Computed values

* CaTiO3 (space group Imma), on the lattice of SrTiO3: DFT (PBE) (remark: doubtful) hole conductivity effective mass (directional harmonic mean) 1.998 m_0
* Ba2CaSn3O9 (space group Cmmm): r2SCAN meta-GGA (remark: doubtful) hole conductivity effective mass (directional harmonic mean) 1.053 m_0
* ordered Si₀.₅Ge₂.₅N₄ (space group Pm, #6): DFT (PBE) (remark: doubtful) hole conductivity effective mass (directional harmonic mean) 7.001 m_0
* AlB₃N₄ (space group Pm, #6), +2% uniaxial strain along [100]: GFN1-xTB (tight binding) (remark: doubtful) hole conductivity effective mass (directional harmonic mean) 1.358 m_0
* ordered SnS₀.₅Se₀.₅ (space group Pmn2₁, #31): r2SCAN+rVV10 hole conductivity effective mass (directional harmonic mean) 0.324 m_0
* ordered PbS₀.₅Se₀.₅ (space group C2/m, #12): mBJ (remark: doubtful) hole conductivity effective mass (directional harmonic mean) 0.176 m_0
* chalcopyrite GaLiTe₂: DFT (PBE) hole conductivity effective mass (directional harmonic mean) 0.342 m_0
* SnSSe, ultrathin sheet: WC+SOC hole conductivity effective mass (directional harmonic mean) 0.418 m_0
* Sc₅GaN₆ (space group P-6m2, #187), +1.5% uniaxial strain along [0001]: r2SCAN meta-GGA hole conductivity effective mass (directional harmonic mean) 0.322 m_0, E_strain 2.175 meV atom⁻¹, σ (uniaxial, tension positive) 3.854 GPa
* ordered Ga₀.₈Al₀.₂P (space group Imm2, #44), -3.6% biaxial strain in the (001) plane, other dimensions held: revPBE+D3(BJ) hole conductivity effective mass (directional harmonic mean) 0.256 m_0
* Sn₃N₄ (space group I-43d, #220): DFT (PBE) (remark: doubtful) hole conductivity effective mass (directional harmonic mean) 1.514 m_0
* GaInO₃ (space group R3c, #161), +3% biaxial strain in the (11-20) plane, other dimensions held: GLLB-SC (remark: doubtful) hole conductivity effective mass (directional harmonic mean) 1.752 m_0
* TaAlSn₂O₆ (space group P4/mmm, #123): DFT-LDA hole conductivity effective mass (directional harmonic mean) 0.320 m_0
* BaCsI₃ (space group Pm-3m, #221): AM05 (remark: doubtful) hole conductivity effective mass (directional harmonic mean) 1.553 m_0
* GaMg₆LiO₈ (space group P4/mmm, #123), +2% uniaxial strain along [110]: vdW-DF-cx hole conductivity effective mass (directional harmonic mean) 1.440 m_0
* In6Se5S, sheet: r2SCAN+D3(BJ) (remark: doubtful) hole conductivity effective mass (directional harmonic mean) 5.277 m_0